Calculated properties

crystal, space group, functional, resistivity from phonons at 300 K (in the basal plane) [μΩ cm], resistivity from phonons at 300 K (along c) [μΩ cm], electron-phonon coupling constant λ, electrons' mean free path at 300 K [nm]
hexagonal TaAuCu, "P-6m2, hexagonal", DFT (r2SCAN), 37.69, 6.992, 0.305, 9.452